DFT-HSE06 run on (010)-oriented Pb2Sn2SeTe3 surface (No. 12), 8.9 Å film finished: calculated minimum direct band gap = 1.097 eV
DFT-r2SCAN run on (11-20)-oriented CdHgZnTe3 surface (No. 156), 6.7 Å film finished: calculated minimum direct band gap = 1.585 eV
DFT-r2SCAN run on Hg2ZnS3 (Cmc21), (100) surface, 12.1 Å film finished: calculated minimum direct band gap = 1.364 eV
HISS run on Pd3Zn2O8 (C2/m) finished: calculated minimum direct band gap = 3.675 eV, hole conductivity effective mass (directional harmonic mean) = 3.755 m_e